Computed values

harmonic transition-state theory on rev-vdW-DF2 run on the reaction HBr* → Br* + H* on Si-terminated Mo5Si3(110) (remark: this method missed its lab check on barriers; no saddle was found on the path) finished: log₁₀ of the forward rate constant k_f (s⁻¹) at 200 °C = 12.9, log₁₀ of the forward rate constant k_f (s⁻¹) at 300 °C = 13.0, log₁₀ of the forward rate constant k_f (s⁻¹) at 400 °C = 13.1, 300 °C reverse rate constant per site at unit coverages, log10(k/s⁻¹) = -3.2, log₁₀ of the surface reaction probability per collision from the gas phase at 300 °C = 0.0
harmonic transition-state theory on RPBE//rev-vdW-DF2 run on reaction Rh(CH₃)(PF₃)₂* + H* → Rh(PF₃)₂* + CH₄* on the Rh(111) surface finished: log₁₀(k_1/s⁻¹), forward step, per site with θ = 1 for each adsorbed reactant, T = 200 °C = 7.1, log₁₀(k_1/s⁻¹), forward step, per site with θ = 1 for each adsorbed reactant, T = 300 °C = 8.2, log₁₀(k_1/s⁻¹), forward step, per site with θ = 1 for each adsorbed reactant, T = 400 °C = 9.0, 300 °C reverse rate constant per site at unit coverages, log10(k/s⁻¹) = 1.3
harmonic transition-state theory on r2SCAN+rVV10//rev-vdW-DF2 run on reaction RuCl₄* + Zn* → RuCl₃* + ZnCl* on the Ru(0001) surface (remark: the same calculation in rev-vdW-DF2 missed its lab check on barriers; the saddle is only one stage's, and another may be higher; a lower path, on which other bonds change too, may exist; DFT didn't follow the whole path) finished: log₁₀(k_1/s⁻¹), forward step, per site with θ = 1 for each adsorbed reactant, T = 200 °C = 4.9, log₁₀(k_1/s⁻¹), forward step, per site with θ = 1 for each adsorbed reactant, T = 300 °C = 6.4, log₁₀(k_1/s⁻¹), forward step, per site with θ = 1 for each adsorbed reactant, T = 400 °C = 7.5, 300 °C reverse rate constant per site at unit coverages, log10(k/s⁻¹) = 9.9
harmonic transition-state theory on rev-vdW-DF2 run on the reaction cyclo[C(CH3)(SiCl)CHCHCHCH]* → (MeCp)* + SiCl* on Si-terminated PtSi(011) (axes b < a < c) (remark: this method missed its lab check on barriers; the surface itself rearranges; no saddle, as the path falls straight to the products) finished: log₁₀ of the forward rate constant k_f (s⁻¹) at 200 °C = 6.8, log₁₀ of the forward rate constant k_f (s⁻¹) at 300 °C = 8.1, log₁₀ of the forward rate constant k_f (s⁻¹) at 400 °C = 9.0
harmonic transition-state theory on r2SCAN+rVV10//rev-vdW-DF2 run on decomposition RhH* → Rh* + H* on the Si-terminated RhSi(011) slab (MnP prototype, axes b < a < c) (remark: the same calculation in rev-vdW-DF2 missed its lab check on barriers) finished: log₁₀ of the forward rate constant k_f (s⁻¹) at 200 °C = 5.4, log₁₀ of the forward rate constant k_f (s⁻¹) at 300 °C = 6.7, log₁₀ of the forward rate constant k_f (s⁻¹) at 400 °C = 7.7, 300 °C reverse rate constant per site at unit coverages, log10(k/s⁻¹) = 8.7
harmonic transition-state theory on r2SCAN+rVV10//rev-vdW-DF2 run on decomposition of adsorbed Al(acac) to adsorbed Al and adsorbed acac on the (0001) surface of cobalt, acac: acetylacetonate (remark: the same calculation in rev-vdW-DF2 missed its lab check on barriers; the barrier may be far too high, as the path may not begin at the reactant's lowest pose) finished: log₁₀ of the forward rate constant k_f (s⁻¹) at 200 °C = -8.3, log₁₀ of the forward rate constant k_f (s⁻¹) at 300 °C = -4.9, log₁₀ of the forward rate constant k_f (s⁻¹) at 400 °C = -2.6, 300 °C reverse rate constant per site at unit coverages, log10(k/s⁻¹) = 8.6
harmonic transition-state theory on r2SCAN+rVV10//rev-vdW-DF2 run on HCOO(ads) → CO₂(ads) + H(ads) on the Ir(111) surface (remark: the same calculation in rev-vdW-DF2 missed its lab check on barriers) finished: log₁₀ of the forward rate constant k_f (s⁻¹) at 200 °C = 3.4, log₁₀ of the forward rate constant k_f (s⁻¹) at 300 °C = 5.1, log₁₀ of the forward rate constant k_f (s⁻¹) at 400 °C = 6.3, 300 °C reverse rate constant per site at unit coverages, log10(k/s⁻¹) = 3.9
harmonic transition-state theory on RPBE//rev-vdW-DF2 run on reaction NH* + O* → OH* + N* on Mo/N-terminated β-Mo2N(001) (remark: the barrier may be too low, as DFT didn't follow the whole path; a much lower path may exist) finished: log₁₀(k_1/s⁻¹), forward step, per site with θ = 1 for each adsorbed reactant, T = 200 °C = 0.0, log₁₀(k_1/s⁻¹), forward step, per site with θ = 1 for each adsorbed reactant, T = 300 °C = 2.2, log₁₀(k_1/s⁻¹), forward step, per site with θ = 1 for each adsorbed reactant, T = 400 °C = 3.7, 300 °C reverse rate constant per site at unit coverages, log10(k/s⁻¹) = 4.0
harmonic transition-state theory on rev-vdW-DF2 run on splitting of chemisorbed or physisorbed Al(CH₃)ClI into AlClI* + CH₃* on aluminum-terminated θ-CuAl₂(001) (remark: this method missed its lab check on barriers) finished: log₁₀ of the forward rate constant k_f (s⁻¹) at 200 °C = 4.5, log₁₀ of the forward rate constant k_f (s⁻¹) at 300 °C = 5.9, log₁₀ of the forward rate constant k_f (s⁻¹) at 400 °C = 6.8, 300 °C reverse rate constant per site at unit coverages, log10(k/s⁻¹) = 7.3, log₁₀ of the surface reaction probability per collision from the gas phase at 300 °C = 0.0
harmonic transition-state theory on rev-vdW-DF2 run on reaction NbCp(CO)* → Nb(Cp)* + CO* on Si-terminated NbSi2(10-12) (remark: this method missed its lab check on barriers; the surface itself rearranges; no saddle, as the path falls straight to the products) finished: log₁₀ of the forward rate constant k_f (s⁻¹) at 200 °C = 10.2, log₁₀ of the forward rate constant k_f (s⁻¹) at 300 °C = 10.8, log₁₀ of the forward rate constant k_f (s⁻¹) at 400 °C = 11.3
harmonic transition-state theory on optB88-vdW//rev-vdW-DF2 run on CH₃CH* → CH₃* + CH* on the Si-terminated C49-TiSi₂(021) surface (a < c < b) (remark: the same calculation in rev-vdW-DF2 missed its lab check on barriers) finished: log₁₀ of the forward rate constant k_f (s⁻¹) at 200 °C = -5.0, log₁₀ of the forward rate constant k_f (s⁻¹) at 300 °C = -1.8, log₁₀ of the forward rate constant k_f (s⁻¹) at 400 °C = 0.5, 300 °C reverse rate constant per site at unit coverages, log10(k/s⁻¹) = -9.5
harmonic transition-state theory on r2SCAN+rVV10//rev-vdW-DF2 run on *CH₃C(O)CHC(CH₂)O → *CH₃C(O)CHC(CH)O + *H on CoSi₂(111) (Si-terminated) (remark: the same calculation in rev-vdW-DF2 missed its lab check on barriers; the surface itself rearranges) finished: log₁₀ of the forward rate constant k_f (s⁻¹) at 200 °C = 5.0, log₁₀ of the forward rate constant k_f (s⁻¹) at 300 °C = 6.4, log₁₀ of the forward rate constant k_f (s⁻¹) at 400 °C = 7.4, 300 °C reverse rate constant per site at unit coverages, log10(k/s⁻¹) = 3.9
harmonic transition-state theory on r2SCAN+rVV10//rev-vdW-DF2 run on the reaction AlH2(CH3)* → AlH2* + CH3* on Al/Sc-terminated Al3Sc(111) (remark: the same calculation in rev-vdW-DF2 missed its lab check on barriers) finished: log₁₀ of the forward rate constant k_f (s⁻¹) at 200 °C = 2.5, log₁₀ of the forward rate constant k_f (s⁻¹) at 300 °C = 4.2, log₁₀ of the forward rate constant k_f (s⁻¹) at 400 °C = 5.4, 300 °C reverse rate constant per site at unit coverages, log10(k/s⁻¹) = 7.1, log₁₀ of the surface reaction probability per collision from the gas phase at 300 °C = 0.0
harmonic transition-state theory on RPBE//rev-vdW-DF2 run on reaction CH₂NH* → CH₂* + NH* on Al-terminated γ-TiAl(110) finished: log₁₀ of the forward rate constant k_f (s⁻¹) at 200 °C = 6.4, log₁₀ of the forward rate constant k_f (s⁻¹) at 300 °C = 7.6, log₁₀ of the forward rate constant k_f (s⁻¹) at 400 °C = 8.5, 300 °C reverse rate constant per site at unit coverages, log10(k/s⁻¹) = -4.6, log₁₀ of the surface reaction probability per collision from the gas phase at 300 °C = -4.3
harmonic transition-state theory on RPBE//rev-vdW-DF2 run on CH₃C(CH)NH₂* → CH₃C(CH)NH* + H* on Al/Ni-terminated NiAl(110) finished: log₁₀ of the forward rate constant k_f (s⁻¹) at 200 °C = 10.8, log₁₀ of the forward rate constant k_f (s⁻¹) at 300 °C = 11.3, log₁₀ of the forward rate constant k_f (s⁻¹) at 400 °C = 11.7, 300 °C reverse rate constant per site at unit coverages, log10(k/s⁻¹) = 5.0
harmonic transition-state theory on optB88-vdW//rev-vdW-DF2 run on splitting of surface-bound MoCl into adsorbed molybdenum and chlorine atoms on Si-terminated Mo₃Si(110) (remark: the same calculation in rev-vdW-DF2 missed its lab check on barriers) finished: log₁₀ of the forward rate constant k_f (s⁻¹) at 200 °C = 1.8, log₁₀ of the forward rate constant k_f (s⁻¹) at 300 °C = 3.6, log₁₀ of the forward rate constant k_f (s⁻¹) at 400 °C = 4.9, 300 °C reverse rate constant per site at unit coverages, log10(k/s⁻¹) = 12.1